First-principles data

MoRh2Co (I4/mmm) by r²SCAN => formation energy -0.1 eV per atom
Pd2NiAu (R-3m) by HISS (remark: doubtful: the cells may be in different spin or electronic states, so their differences needn't come from the stated change) => net magnetic moment 0.5 μB per atom